Computed values

Q: What does BEEF-vdW give for a neutral Y vacancy in YCu3Ga2 (space group Cmmm) (36-atom cell)?
A: The DOS near E_F (about ±0.4 eV) is 0.398 states/eV per atom.

Q: What does DFT (PBEsol) give for MoCr4(100) surface (space group I4/m) (12.9 Å thick layer)?
A: The DOS near E_F (about ±0.2 eV) is 0.895 states/eV per atom.

Task: estimate the HSE12 result for a (110) film of Cs2CrF6 (about 13 Å thick, with Cl for the outermost F).
Answer: largest local spin magnetic moment μ_spin 1.778 μB

Task: estimate the rev-vdW-DF2 result for BaPdAs(11-20) surface (space group P-6m2) (10.8 Å thick layer).
Answer: theoretical energy band gap 0.0 eV

Q: What does DFT (PBEsol) give for Ga3NPAs(100) surface (space group Imm2) (7.4 Å thick layer)?
A: The work function Φ is 4.8 eV.

Task: estimate the r2SCAN meta-GGA result for Ru3Ir2Co (space group P-3m1).
Answer: DOS near E_F (about ±0.2 eV) 1.007 states/eV per atom, spin polarization near the Fermi level -4.28 % and largest local spin magnetic moment μ_spin 1.981 μB

Task: estimate the r2SCAN meta-GGA result for a Sr dopant on a Ca site (next to 10 Ag and 8 Zn) in Ca2Ag5Zn5 (space group Pmmm) (substitution level 1/4).
Answer: a-axis lattice constant 4.466 angstrom, lattice parameter b 5.345 angstrom, unit-cell parameter c 9.574 angstrom, average distance from the dopant site to its 18 nearest neighbors 3.442 angstrom and per-atom volume change ΔV/V_0 1.397 %

Q: What does DFT (PBEsol) give for tungsten digermanide(100) surface (space group Pnma) (6.4 Å thick layer)?
A: The work function Φ is 4.9 eV.

Task: estimate the DFT (PBEsol) result for niobium(IV) oxide(100) surface (space group P-1) (8.3 Å thick layer).
Answer: work function Φ 4.3 eV

Q: What does r2SCAN meta-GGA give for the (001) surface of NaScGe2O6 (space group C2/c) (8.0 Å film)?
A: The valence band maximum below the vacuum level is 6.1 eV.

Task: estimate the r2SCAN+SOC result for BaZrWN4 (space group P21/m).
Answer: formation energy -1.1 eV/atom

Q: What does DFT-LDA give for Li substituting for Sn in 1T-SnSe2 (space group P-3m1) (1 in 9)?
A: The theoretical HOMO-LUMO energy gap ΔE_HL is 0.000 eV.

Q: What does HSE06 hybrid DFT give for Sr2PtAuAl12 (space group I4/mmm)?
A: The average volume per atom is 20 Å³/atom.

Q: What does rVV10 give for a sheet of ZrSnS4 (space group Cm) (4 layers)?
A: The valence band maximum below the vacuum level is 6.5 eV.

Q: What does DFT (PBEsol) give for V3Cr2Al2 (space group R-3m)?
A: The DOS near E_F (about ±0.4 eV) is 0.982 states/eV per atom, the spin polarization near the Fermi level is 6.93 % and the largest local spin magnetic moment μ_spin is 1.052 μB.

Q: What does r2SCAN meta-GGA give for zinc tungsten oxide(010) surface (space group P21/c) (4.7 Å thick layer)?
A: The surface energy is 0.5 J/m².